Calculated properties

* the gas-phase dissociation MoO2I2 → MoOI2 + O: PBE0-D3(BJ)//ωB97X-D3(BJ) (remark: not checked against measurements) bond dissociation energy at 0 K 5.80 eV
* the gas-phase dissociation AsI2 → AsI + I: r2SCAN-D4//ωB97X-D3(BJ) (remark: not checked against measurements) bond dissociation energy at 0 K 2.05 eV
* unimolecular gas-phase decomposition of MnI(CO)₄ to MnI(CO)₃ + CO: ωB97M-V//ωB97X-D3(BJ) (remark: not checked against measurements; a ground state's spin is unsure) bond dissociation energy at 0 K 1.06 eV
* the gas-phase dissociation Cu(OiPr) → Cu + OiPr: B2GP-PLYP-D3(BJ)//ωB97X-D3(BJ) (remark: not checked against measurements) bond dissociation energy at 0 K 2.69 eV
* gas-phase dissociation Al(vinyl)Cl → AlCl + C2H3: B2GP-PLYP-D3(BJ)//ωB97X-D3(BJ) (remark: not checked against measurements) bond dissociation energy at 0 K 1.84 eV
* gas-phase dissociation As(NMe2)3 → As(NMe2)2 + NMe2: r2SCAN-D4//ωB97X-D3(BJ) (remark: not checked against measurements) bond dissociation energy at 0 K 2.15 eV
* the gas-phase dissociation BFCl2 → BCl2 + F: r2SCAN-D4//ωB97X-D3(BJ) (remark: not checked against measurements) bond dissociation energy at 0 K 6.92 eV
* gas-phase MoClBr₂ fragmenting into MoClBr and atomic bromine: B2GP-PLYP-D3(BJ)//ωB97X-D3(BJ) (remark: not checked against measurements) bond dissociation energy at 0 K 3.42 eV
* unimolecular gas-phase decomposition of BCl₂(NSi₂H₆) to BCl₂ + NSi₂H₆: B2GP-PLYP-D3(BJ)//ωB97X-D3(BJ) (remark: not checked against measurements) bond dissociation energy at 0 K 5.86 eV
* gas-phase dissociation Si(vinyl)Cl3 → SiCl3 + C2H3: CCSD(T)//ωB97X-D3(BJ) (remark: not checked against measurements) bond dissociation energy at 0 K 4.33 eV
* gas-phase TaCl₃(OH) fragmenting into TaCl₂(OH) and atomic chlorine: ωB97M-V//ωB97X-D3(BJ) (remark: not checked against measurements; a ground state's spin is unsure; spin-contaminated) bond dissociation energy at 0 K 4.21 eV
* gas-phase RhBr₂ fragmenting into RhBr and atomic bromine: CCSD(T)//ωB97X-D3(BJ) (remark: not checked against measurements) bond dissociation energy at 0 K 2.57 eV
* unimolecular gas-phase decomposition of FeH(CO) to FeH + CO: B2GP-PLYP-D3(BJ)//ωB97X-D3(BJ) (remark: not checked against measurements; spin-contaminated) bond dissociation energy at 0 K 1.94 eV
* gas-phase dissociation AlH2(OtBu) → AlH(OtBu) + H: PBE0-D3(BJ)//ωB97X-D3(BJ) (remark: not checked against measurements) bond dissociation energy at 0 K 3.35 eV
* the gas-phase dissociation WO2Br2 → WOBr2 + O: PBE0-D3(BJ)//ωB97X-D3(BJ) (remark: not checked against measurements; a ground state's spin is unsure) bond dissociation energy at 0 K 6.87 eV
* gas-phase MnO₂ fragmenting into MnO and atomic oxygen: ωB97M-V//ωB97X-D3(BJ) (remark: not checked against measurements; unsure, as CCSD(T) disagrees) bond dissociation energy at 0 K 3.87 eV